## F/Ir(211) (stepped surface), 1.4 × 10¹⁴ F atoms/cm², lowest-energy position
rev-vdW-DF2 results
F height above the topmost atoms of the clean surface: 1.61 Å
nearest-neighbor F–Ir distance: 2.14 Å
Bader charge on F: -0.57 e